First-principles data

At the DFT (r2SCAN) level, an O atom (bonded to 1 In, 2 Ga and 1 Zn; 3.18 Å from the defect) at interstitial H (charge +1; as a hydroxyl; nearest metals In at 2.3 Å, Ga at 2.4 Å, In at 2.5 Å, Ga at 2.6 Å and Ga at 2.9 Å) in InGaZnO₄ in the amorphous phase (remark: such values missed their lab check; a learned potential made the glass) shows a ¹⁷O QCC (C_Q) of 3.75 MHz and a quadrupolar asymmetry parameter ηQ of 0.68.